Computed values

1. Li₂GeF₆ (lithium hexafluorogermanate) (space group R3, #146): DFT-r2SCAN heat of formation -2.96 eV atom⁻¹
2. Zr₄NiPd₃Sb₄ (space group Fmm2, #42): r²SCAN+rVV10 heat of formation -0.52 eV atom⁻¹
3. Hg₃PbTe₄ (space group P-43m, #215): DFT-r2SCAN heat of formation -0.17 eV atom⁻¹
4. BaTa₄C₆ (space group P4/mmm, #123): SevenNet-0 (machine-learned potential) heat of formation 0.36 eV atom⁻¹